SevenNet-l3i5 (machine-learned potential) run on monoclinic Hg₅ZnSe₃Te₃ (space group Cm) finished: isotropic shear modulus μ (Hill approximation) = 11.38 GPa, aggregate Young's modulus Y (VRH) = 31.00 GPa, highest zone-center phonon frequency of the computed cell = 175.4 cm-1, Voigt-Reuss-Hill Poisson ratio ν_VRH = 0.362, polycrystalline longitudinal elastic wave velocity v_l = 2.714 km/s, transverse acoustic velocity v_T in polycrystalline form = 1.260 km/s
Stillinger-Weber (force field) run on triclinic Cd₈Zn₄Se₅S₃Te₄ (space group P1) finished: isotropic shear modulus μ (Hill approximation) = 29.07 GPa, aggregate Young's modulus Y (VRH) = 74.60 GPa, highest zone-center phonon frequency of the computed cell = 401.3 cm-1, Cd₂ZnSe₂Te–Cd₂ZnS₂Te mixing energy (Cm endmembers as reference) = 0.844 meV per atom
SevenNet-0 (machine-learned potential) run on CoNi2Al2 (space group Imm2) (remark: doubtful: it relaxed to a cell whose proportions differ from the given one's by over 8%) finished: isotropic shear modulus μ (Hill approximation) = 57.91 GPa, aggregate Young's modulus Y (VRH) = 156.8 GPa
PBE run on tetragonal SiGe₃ (space group P4̄m2) finished: isotropic shear modulus μ (Hill approximation) = 50.77 GPa, aggregate Young's modulus Y (VRH) = 121.9 GPa, ΔH_mix from the Fd3̄m end members Si and Ge = 19.43 meV per atom, Voigt-Reuss-Hill Poisson ratio ν_VRH = 0.201, polycrystalline longitudinal elastic wave velocity v_l = 5.523 km/s, transverse acoustic velocity v_T in polycrystalline form = 3.380 km/s